[DFT (r2SCAN)] lanthanum-doped ZrO₂ in the polar Pca2_1 phase, La on 12.5% of cation sites with compensating V_O on 3.12% of O sites, εxx = εyy = 0% referred to the polar phase's (111) plane, this phase's own lowest-energy orientation, one SQS realization, Zr₂₈La₄O₆₂ (remark: not checked against measurements; the polar phase is strongly distorted; the best-oriented polar phase is strongly distorted): energy relative to the polar orthorhombic Pca2_1 film = 0.0 meV per formula unit
[DFT (r2SCAN)] tetragonal (P42/nmc) HfO2 with Sr on 6.25% of the cation sites and compensating vacancies on 3.12% of the O sites, clamped to the polar phase's (111) plane at +2% biaxial strain, in its own lowest orientation, one quasi-random Hf30Sr2O62 cell (remark: the same calculation in r2SCAN+rVV10 missed its lab check; the polar phase is strongly distorted; the tetragonal cell is distorted, and is tetragonal only on average): energy relative to the polar orthorhombic Pca2_1 film = -13.0 meV per formula unit
[DFT-PBEsol] strontium-doped tetragonal Hf₀.₅Zr₀.₅O₂ (space group P42/nmc) with Sr on 3.12% of its cation sites and compensating vacancies on 1.56% of its O sites, εxx = εyy = -1% referred to the polar phase's (111) plane, this phase's own lowest-energy orientation, one SQS realization, Zr₁₆Hf₁₅SrO₆₃ (remark: the same calculation in r2SCAN+rVV10 missed its lab check; the tetragonal cell is distorted, and is tetragonal only on average): energy relative to the polar orthorhombic Pca2_1 film = 26.3 meV per formula unit
[DFT (r2SCAN)] P21/c monoclinic phase of HfO₂ with In dopants at 6.25% of cation sites and charge-neutralizing O vacancies at 1.56% of sites, εxx = εyy = -2% referred to the polar phase's (001) plane, this phase's own lowest-energy orientation, one SQS realization, Hf₃₀In₂O₆₃ (remark: not checked against measurements): energy relative to the polar orthorhombic Pca2_1 film = -50.3 meV per formula unit
[DFT-PBEsol] magnesium-doped tetragonal Hf₀.₅Zr₀.₅O₂ (space group P42/nmc) with Mg on 6.25% of its cation sites and compensating vacancies on 3.12% of its O sites, εxx = εyy = 0% referred to the polar phase's (001) plane, this phase's own lowest-energy orientation, one SQS realization, Hf₁₅Zr₁₅Mg₂O₆₂ (remark: the same calculation in r2SCAN+rVV10 missed its lab check): energy relative to the polar orthorhombic Pca2_1 film = 7.6 meV per formula unit
[DFT (r2SCAN)] scandium-doped HfO₂ in the polar Pca2_1 phase, Sc on 12.5% of cation sites with compensating V_O on 3.12% of O sites, εxx = εyy = +2% referred to the polar phase's (001) plane, this phase's own lowest-energy orientation, one SQS realization, Hf₂₈Sc₄O₆₂ (remark: not checked against measurements): energy relative to the polar orthorhombic Pca2_1 film = -12.3 meV per formula unit
[HSE06 on r2SCAN+rVV10 geometries] antipolar o-ZrO₂ (Pbca) with 12.5% Ga cation substitution compensated by 3.12% vacancies on the O sublattice, εxx = εyy = 0% referred to the polar phase's (001) plane, this phase's own lowest-energy orientation, one SQS realization, Zr₂₈Ga₄O₆₂ (remark: not checked against measurements; the polar phase is strongly distorted): energy relative to the polar orthorhombic Pca2_1 film = 44.8 meV per formula unit
[HSE06 on r2SCAN+rVV10 geometries] antipolar o-HfO₂ (Pbca) with 12.5% Al cation substitution compensated by 3.12% vacancies on the O sublattice, εxx = εyy = -2% referred to the polar phase's (001) plane, this phase's own lowest-energy orientation, one SQS realization, Hf₂₈Al₄O₆₂ (remark: not checked against measurements; a more distorted form of the stress-free polar phase is lower): energy relative to the polar orthorhombic Pca2_1 film = -16.3 meV per formula unit